DFT results

Mo(110) with 8.0×10¹⁴ F/cm² on its terrace, etch step *MoF4 + *F → MoF5(g) (the Mo is an adatom, and takes F from the terrace), simulation cell with a 1.12 nm² cross-section parallel to the surface / r2SCAN+rVV10 (remark: not checked against measurements; a higher saddle may lie on the way) / activation barrier 0.66 eV
hydrogen-passivated germanium (110) surface outside the reaction site, reaction Ge2H6(g) → GeH3* + GeH3* (dissociative adsorption) at two bonded surface atoms (bare Ge and bare Ge), cell cross-section 1.36 nm² parallel to the surface / rev-vdW-DF2//r2SCAN+rVV10 (remark: r2SCAN+rVV10 missed its lab check on barriers) / activation barrier (from the adsorbed state) 0.82 eV / transition-state energy (relative to the separated reactants) 0.44 eV / overall barrier (largest rise from any state to a later one) 0.82 eV
methyl-functionalized amorphous SiO2 (model of SiOCH) with 2.8 Si-CH3/nm² and 1.4 OH/nm², reaction O-H* + MoCl5 → O-MoCl4* + HCl, cell footprint 1.45 nm² / rev-vdW-DF2//r2SCAN+rVV10 (remark: r2SCAN+rVV10 missed its lab check on barriers; one patch of a glass that a learned potential made; the slab may have a lower form) / activation barrier (from the adsorbed state) 0.59 eV / transition-state energy (relative to the separated reactants) -0.06 eV
otherwise clean 2×1-reconstructed Si(001) with one P atom at the closest like top site that shares no bond with the site, reaction SiH2Cl* → SiH2* + Cl* (decomposition of an adsorbed fragment; the group's Cl moves to a surface Si atom that is three or more bonds from its site, and its Si atom bonds to a surface Si atom that is two bonds from its site) at the two atoms of one dimer (Si-SiH2Cl and Si-Cl), cell cross-section 2.36 nm² parallel to the surface / RPBE//r2SCAN+rVV10 (remark: r2SCAN+rVV10 missed its lab check on barriers; a state with two lone dangling bonds may have a lower, spin-polarized form) / activation barrier (from the start of the path) 0.71 eV / overall barrier (largest rise from any state to a later one) 0.81 eV
stepped silicon (001)-(2×1) surface, rebonded SB edge structure, all other surface sites capped by H, reaction PH3(g) → PH2* + H* (dissociative adsorption) at two neighbouring rebonded atoms at a step's foot (bare Ge and bare Ge), cell cross-section 4.73 nm² parallel to the surface / RPBE//r2SCAN+rVV10 (remark: r2SCAN+rVV10 missed its lab check on barriers) / activation barrier (from the adsorbed state) 0.29 eV / transition-state energy (relative to the separated reactants) -0.29 eV / reverse barrier 1.19 eV
(111) surface of silicon with one H atop every top-layer Si atom, etch step (*Si)GeH2(OH) + HF(g) → *SiH + GeH2F(OH)(g) (HF breaking the last Ge-Si back bond), simulation cell with a 1.15 nm² cross-section parallel to the surface / rev-vdW-DF2//r2SCAN+rVV10 (remark: r2SCAN+rVV10 missed its lab check on barriers) / activation barrier (from the adsorbed state) 1.89 eV / transition-state energy (relative to the separated reactants) 1.36 eV / reverse barrier (from the adsorbed products) 1.75 eV
OH-terminated amorphous Al2O3 (7.2 OH nm⁻²), reaction O-H* + Hf(NO3)4 → O-Hf(NO3)3* + HNO3, cell footprint 1.11 nm² / optB88-vdW//r2SCAN+rVV10 (remark: r2SCAN+rVV10 missed its lab check on barriers; includes a surface proton's move; one patch of a glass that a learned potential made; other bonds change too; the slab has a lower form) / activation barrier (from the adsorbed state) 0.96 eV
hydroxylated rutile SnO2(110) with 4.7 on-top OH and 4.7 bridging OH per square nanometre, reaction O-H* + O-GaMe2* → (O)2GaMe* + CH4 (later ligand exchange; following O-H* + GaMe3 → O-GaMe2* + CH4; the grafted Ga is bonded to one O and one OH of the surface), cell cross-section 1.29 nm² parallel to the surface / RPBE//r2SCAN+rVV10 (remark: r2SCAN+rVV10 missed its lab check on barriers; other bonds change too; sensitive to the slab's thickness) / activation barrier 1.23 eV / reverse barrier (from the adsorbed products) 0.74 eV
hydrogenated amorphous silicon, with 10% H (modelled as H12Si108), reaction Si-H + H2O → Si-OH + H2 of one molecule with one Si-H bond, mean over 3 typical bonds / r2SCAN on r2SCAN+rVV10 geometries (remark: barely checked against measurements; a learned potential made the glass; probably about 0.2 eV too low, to judge by coupled cluster on molecules) / activation barrier (from the molecule's lowest state beside the bond) 1.17 eV
non-crystalline Si3N4 with 4.3 surface NH2 and 4.3 surface NH per square nanometer, reaction N-H* + SiMe3(NEt2) → N-SiMe3* + HNEt2 (SiMe3(NEt2) = (diethylamino)trimethylsilane), cell footprint 1.16 nm² / r2SCAN+rVV10 (remark: this method missed its lab check on barriers; its edge-sharing tetrahedra may be unusually reactive; one patch of a glass that a learned potential made; the slab has a lower form) / activation barrier (from the adsorbed state) 1.48 eV / transition-state energy (relative to the separated reactants) 0.68 eV
H-terminated Si(001)-(2×1) with a single Sn atom as the dimer partner of the first atom, reaction H* + H* → H2(g) (recombinative desorption) at neighbouring atoms of two dimers in one row (Si-H and Si-H), cell cross-section 2.36 nm² parallel to the surface / rev-vdW-DF2//r2SCAN+rVV10 (remark: r2SCAN+rVV10 missed its lab check on barriers) / activation barrier 2.09 eV / reverse barrier (from the adsorbed products) -0.08 eV / overall barrier (largest rise from any state to a later one, desorption included) 2.24 eV
H-terminated AlN(0001) apart from the reaction site, reaction GaH(g) + NH2* → NH(GaH2)* (insertion in a surface bond) at a surface Al atom, fractional H surface coverage 0.75, Al-H at a neighbouring site, slab supercell with 1.00 nm² surface area per side / HSE06-D3(BJ)//r2SCAN+rVV10 (remark: not checked against measurements; a lower path may exist; the surface rearranged as it relaxed) / activation barrier (from the adsorbed state) 3.15 eV / transition-state energy (relative to the separated reactants) 0.30 eV / reverse barrier 2.49 eV